Computed values

R32 Ni3Se2(10-11) on P42/mnm MgSb2O6(100)
functional: r²SCAN+rVV10 with HSE06 band edges
remark: this method failed a lab check: a barrier's change between two metals on one substrate
electron barrier: 0.164 eV
hole barrier: 3.11 eV